Formula  Space group  System  Method  Remark  Result
Ru₄Pt  P6₃/mmc  (101̄0)-oriented surface, 7.0 Å slab  r²SCAN  -  N(E) within ~0.2 eV of E_F 1.173 states/eV per atom
Y₂IrGe  P2₁/m  -  r²SCAN  -  N(E) within ~0.2 eV of E_F 0.723 states/eV per atom
MnNi₄Ge  -  film, in (100) orientation,, film thickness ~11 Å, plane indexed on the ordered lattice, Fe replacing the outermost Ni atoms  r²SCAN  -  N(E) within ~0.2 eV of E_F 0.796 states/eV per atom; spin polarization near E_F -41.77 %; maximum local spin moment 3.557 μB
Rh₅Pt₂  I4/mmm  (100)-oriented surface, 5.4 Å slab  BLYP  doubtful: the cells may differ in a second way, such as a distortion that only some of them made, so their differences needn't come from the stated change  N(E) within ~0.2 eV of E_F 1.977 states/eV per atom
Ti₂Rh₆B  Fm3̄m  (111)-oriented surface, 9.0 Å slab  HISS  -  N(E) within ~0.2 eV of E_F 0.721 states/eV per atom
IrRhZn₄Si₂  P6̄m2  (112̄0)-oriented surface, 8.1 Å slab  r²SCAN  -  N(E) within ~0.2 eV of E_F 0.281 states/eV per atom
TiNi₂Al₅  I4/mmm  (100)-oriented surface, 3.9 Å slab  r²SCAN  -  N(E) within ~0.2 eV of E_F 0.794 states/eV per atom
Nb₂Sn  I4/mmm  (001)-oriented surface, 9.1 Å slab  r²SCAN+SOC  -  N(E) within ~0.2 eV of E_F 0.881 states/eV per atom
TaPd₂  Immm  (100)-oriented surface, 7.1 Å slab  GGA-PBEsol  -  N(E) within ~0.2 eV of E_F 0.794 states/eV per atom
Nb₂Co₃Al  P6₃/mmc  (101̄0)-oriented surface, 4.2 Å slab  r²SCAN  -  N(E) within ~0.2 eV of E_F 1.240 states/eV per atom
La₅SiTe₄  I4/m  -  r²SCAN  -  N(E) within ~0.2 eV of E_F 0.556 states/eV per atom
Mg₃Y₄Bi  R3̄m  -  HSE  -  N(E) within ~0.2 eV of E_F 0.573 states/eV per atom
Ti₅In₂Sb  I4/mmm  (100)-oriented surface, 10.4 Å slab  r²SCAN  -  N(E) within ~0.2 eV of E_F 0.912 states/eV per atom
LaZrTe₃  C2/m  (110)-oriented surface, 7.8 Å slab  GGA-PBEsol  -  N(E) within ~0.2 eV of E_F 0.622 states/eV per atom
V₂RhGa  I4/mmm  (100)-oriented surface, 8.2 Å slab  HSE  -  N(E) within ~0.2 eV of E_F 0.519 states/eV per atom
TaNb₄Se₂S₂  C2/m  -  HSE  -  N(E) within ~0.2 eV of E_F 0.368 states/eV per atom
Pt₄Ni₅  C2/m  (110)-oriented surface, 6.7 Å slab  HSE  -  N(E) within ~0.2 eV of E_F 0.283 states/eV per atom; spin polarization near E_F -23.27 %; maximum local spin moment 1.382 μB
Mg₂PdAu₈  C2/m  (001)-oriented surface, 12.4 Å slab  r²SCAN  -  N(E) within ~0.2 eV of E_F 0.282 states/eV per atom
Co₄Ga₃Al  P4/mmm  (110)-oriented surface, 10.0 Å slab  GGA-PBEsol  -  N(E) within ~0.2 eV of E_F 0.630 states/eV per atom
HfTi₄C₂N₃  C2/m  (001)-oriented surface, 14.5 Å slab  r²SCAN+SOC  -  N(E) within ~0.2 eV of E_F 0.308 states/eV per atom
CaMgIn  P4/nmm  (100) surface, 13.3 Å film  LDA  doubtful  N(E) within ~0.2 eV of E_F 0.546 states/eV per atom
Ba₃SrCa₂  P4/mmm  (110)-oriented surface, 6.6 Å slab  GGA-PBEsol  -  N(E) within ~0.2 eV of E_F 1.388 states/eV per atom
TaRuRhGe  I4̄m2  (100)-oriented surface, 4.0 Å slab  r²SCAN+D3(BJ)  -  N(E) within ~0.2 eV of E_F 0.576 states/eV per atom
triiron aluminide  I4/mmm  (100)-oriented surface, 10.0 Å slab  HISS  doubtful: the run may have ended in a false, metastable or unconverged electronic or spin state  N(E) within ~0.2 eV of E_F 0.180 states/eV per atom; spin polarization near E_F 13.95 %